DFT results

compound, system, functional, remark, "on-site magnetic moment of W in the +1 charge state, integrated over the PAW sphere [μ_B]", "on-site magnetic moment of W in the -1 charge state, integrated over the PAW sphere [μ_B]"
zircon-type HfSiO4, W at an interstitial site, r2SCAN, the spin is unsure; a lower state may be missing, 0.87, 0.80